Calculated properties

EAM (force field) gives L10 NiCu a lowest zone-center optical phonon frequency (negative if imaginary) of 197.4 1/cm.
GGA-PBEsol gives MgMoN$_{2}$ [P6$_{3}$/mmc] ((0001) plane strained biaxially by -1%) a lowest zone-center optical phonon frequency (negative if imaginary) of 125.1 1/cm, an orientation-averaged phonon thermal conductivity at 300 K of 61.69 W/mK, an in-plane (⊥ c) lattice thermal conductivity at 300 K of 76.62 W/mK, a c-axis component of the lattice thermal conductivity tensor at 300 K of 31.84 W/mK and an orientation-averaged phonon thermal conductivity at 300 K for isotopically pure material of 77.00 W/mK.